Calculated properties

| compound | case | theory | result |
|---|---|---|---|
| GaN (gallium nitride) | substitutional scandium impurity at the gallium site neighboring a gallium vacancy, charge -2, spin 1/2, about C1 symmetry, nucleus: Ga with 4 N at 1.92 to 1.96 Å, 1.92 Å from the atom with the most spin, the lower in isotropic coupling's size of 2 such | DD-PBE0 on HSE06 geometries | ⁶⁹Ga quadrupole coupling constant 14.4 MHz; integrated spin magnetization in the atom's Voronoi volume -0.004 electrons |
| monoclinic gallium oxide | substitutional germanium impurity at the gallium site neighboring a substitutional nitrogen impurity at the oxygen site, charge +1, spin 1/2, on the Ga site with 4 O at a mean 1.84 Å and the O site with 3 Ga at a mean 1.87 Å, about C1 symmetry, nucleus: Ga with 5 O at 1.94 to 2.09 Å and 1 N at 2.01 Å, 2.01 Å from the atom with the most spin | HSE06 | ⁶⁹Ga quadrupole coupling constant 15.2 MHz; asymmetry of the EFG tensor 0.55; integrated spin magnetization in the atom's Voronoi volume -0.005 electrons; s-orbital spin population in the atom's PAW sphere -0.005 electrons; spin-up minus spin-down p occupation in the atom's PAW sphere -0.007 electrons; integrated d spin density inside the atomic PAW sphere 0.002 electrons |